Computed values

HSE06+D3(BJ)//r2SCAN+rVV10 predicts that a 2-atom Mg cluster on bare GaN(10-10) (lowest form found, unreacted with the surface) (remark: the same calculation in r2SCAN+rVV10 missed its lab check) has an E_b/n relative to isolated gas-phase atoms (positive = bound) of 1.72 eV.

HSE06+D3(BJ)//r2SCAN+rVV10 predicts that Al_n (n = 2) on bare rutile-phase TiO2(110) (minimum-energy configuration found, non-reacted with the surface) (remark: the same calculation in r2SCAN+rVV10 missed its lab check; an atom lies within the surface; the lowest form lies wholly beneath the top layer; depends on the slab's thickness) has an E_b/n relative to isolated gas-phase atoms (positive = bound) of 5.18 eV.